Simulation summary

Th2RuSnGe2 (Imm2), (001) surface / r2SCAN+rVV10 / γ_surf 1.08 J/m²
Zn4S3 (P-43m) / r²SCAN / cell volume per atom 19.0 Å3/atom
VPt (P4/mmm), (101) surface / GGA-PBE / work function φ 4.97 eV
Na3Pd8Pb5 (Pm-3m) / r2SCAN+rVV10 / cell volume per atom 18.5 Å3/atom
LiGaSi2N4 (I-4) / r²SCAN / formation energy -1.13 eV per atom
PbThF8 (P-4) / HSE / calculated electronic band gap 5.03 eV
Ca4SiN4 (P2_1/c), interstitial hydrogen (H_i) / the study of a defect (r2SCAN, against HSE06's band edges) / formation energy of H_i⁺ at the VBM -0.91 eV / E_form (mid-gap Fermi level, growth conditions favoring the defect) 0.34 eV
Sm2Bi4O9 (P2/m) / r²SCAN (remark: 4f moments left out) / net magnetic moment μ 0.00 μB/atom
LaBiOSeS (P4/nmm) / r2SCAN+rVV10 / cell volume per atom 23.8 Å3/atom
KLuSnO4 (Pnma) / r2SCAN+rVV10 / cell volume per atom 13.5 Å3/atom
Ba2FeSnO6 (I4/mmm) / r2SCAN+U / net magnetic moment μ 0.40 μB/atom
knock-on displacement of germanium in SiC / PBEsol with the dimer method / return barrier 0.495 eV